Y4AuGe8 (Pmm2, orthorhombic) | r²SCAN | atomic volume: 21.1 Å^3/atom
MgMoRh6 (P4/mmm, tetragonal) | r²SCAN | atomic volume: 14.1 Å^3/atom
Y2Ru5AlSi2 (P4/mbm) | r²SCAN | atomic volume: 15.8 Å^3/atom
CrRu5 (Cm, monoclinic) | r²SCAN | atomic volume: 13.4 Å^3/atom
C-type GaP3O9 (Cc) | r²SCAN | atomic volume: 11.8 Å^3/atom
LaAu7Ga5 (Imm2, orthorhombic) | r²SCAN | atomic volume: 18.3 Å^3/atom
Na2SrZrCl8 (P2/m, monoclinic) | r2SCAN+rVV10 | atomic volume: 27.4 Å^3/atom
C18H12Cl3OP (P-1, triclinic) | r2SCAN+rVV10 | atomic volume: 11.4 Å^3/atom